Calculated properties

We ran ωB97M-V//ωB97X-D3(BJ) on the removal of one bromine atom from an isolated IrCl2Br molecule to leave IrCl2 (remark: not checked against measurements) and found that its bond dissociation energy at 0 K is 1.81 eV.
We ran ωB97M-V//ωB97X-D3(BJ) on the gas-phase dissociation MoO2(NEtMe) → MoO2 + NEtMe (remark: not checked against measurements) and found that its bond dissociation energy at 0 K is 3.82 eV.